Q: What does DFT-r2SCAN give for AlBeNO3Si [P2_1/m]?
A: The optical dielectric constant calculated with r2SCAN is 3.01.